{"formula": "tetragonal ordered Hg0.8Cd0.2Te", "sg": "No. 82", "xc": "r2SCAN+rVV10", "mass density [g/cc]": 7.43, "E_hull (compound itself excluded from the hull) [meV per atom]": 3, "cohesive energy (E_coh) [eV atom⁻¹]": 1.91, "density of states at the Fermi level [per eV per atom]": 0.00}
{"formula": "triclinic AgCu3In4Te8", "sg": "No. 1", "xc": "r2SCAN+rVV10", "bulk modulus B_0 [GPa]": 50}
{"formula": "Ti9Cd2Tl2Al2C5", "sg": "R3m", "xc": "DFT-r2SCAN", "ΔE_f [eV atom⁻¹]": -0.66}
{"formula": "triclinic Ag8MnGa7O8S8", "sg": "No. 1", "xc": "r2SCANh", "mass density [g/cc]": 5.01, "E_hull (compound itself excluded from the hull) [meV per atom]": 124}